DFT results

Crystal, System, Functional, Remark, Result
α-cristobalite SiO2(101) surface with 4.9 single silanols/nm², "etch step (*O)3Si(CH3) + HCl(g) → (*O)3SiCl + CH4(g) (HCl replacing CH3), in-plane cell area of 1.63 nm²", r2SCAN+rVV10, -, "calculated Eg of the thin slab before reaction, surface states included 6.63 eV; calculated thin-slab band gap including surface states at the transition state 5.19 eV; calculated E_LUMO − E_HOMO of the reacted thin slab (surface states counted, any gas product removed) 6.51 eV"
H-Ge(111) surface with each top Ge atom singly terminated, "etch step (*Ge)SiHF2 + HCl(g) → *GeH + SiHClF2(g) (HCl breaking the last Si-Ge back bond), in-plane cell area of 1.25 nm²", HSE06-D3(BJ)//r2SCAN+rVV10, "its k-points omit Γ, so the gap may be too wide", "calculated Eg of the thin slab before reaction, surface states included 1.82 eV; energy of the highest occupied state of the initial slab, referenced to vacuum -5.07 eV; lowest unoccupied level of the slab relative to the vacuum level before reaction -3.26 eV; calculated thin-slab band gap including surface states at the transition state 1.82 eV; calculated E_LUMO − E_HOMO of the reacted thin slab (surface states counted, any gas product removed) 1.82 eV; slab HOMO energy vs. vacuum after reaction, with any gas-phase product removed -4.87 eV"
β-Si3N4(0001) with 6.0 NH2 and 6.0 NH per nm², "etch step (*N)2HfF2 + HCl(g) → (*N)HfClF2 + *NH (HCl breaking the Hf-N back bond; once the site has reacted with 1 HF; Hf in place of the reacting Si atom; the site also has a dative bond to *NH; the site also has a dative bond to *NH2), 1.50 nm² cell", HSE06-D3(BJ)//r2SCAN+rVV10, -, "calculated Eg of the thin slab before reaction, surface states included 4.52 eV; energy of the highest occupied state of the initial slab, referenced to vacuum -5.33 eV; lowest unoccupied level of the slab relative to the vacuum level before reaction -0.81 eV"
H-Si(110) surface with each top Si atom singly terminated, "etch step (*Si)SiCl3 + HCl(g) → *SiH + SiCl4(g) (HCl breaking the last Si-Si back bond; once the site has reacted with 2 HCl), in-plane cell area of 1.25 nm²", HSE06-D3(BJ)//r2SCAN+rVV10, "its k-points omit Γ, so the gap may be too wide; may include the relief of strain in an etched pit", "calculated E_LUMO − E_HOMO of the reacted thin slab (surface states counted, any gas product removed) 2.55 eV; slab HOMO energy vs. vacuum after reaction, with any gas-phase product removed -5.59 eV; bottom of the slab's unoccupied states relative to vacuum at the end of the step, with any evolved gas removed -3.03 eV"